When the carbon-nitrogen pair (CSi–NSi) in silicon (Si) (charge 0, spin 1/2, about C3v symmetry, nucleus: Si with 1 C at 1.90 Å and 3 Si at 2.38 to 2.41 Å, 1.9 Å from the atom with the most spin, mean of 3 alike) is calculated with DD-PBE0 on HSE06 geometries (remark: sensitive to the k-mesh; rough, as it's sensitive to the k-mesh; the isotropic part lacks core polarization), the ²⁹Si isotropic hyperfine coupling constant is 22.3 MHz and the anisotropic ²⁹Si hyperfine constant b (A∥ = a + 2b) is 0.24 MHz.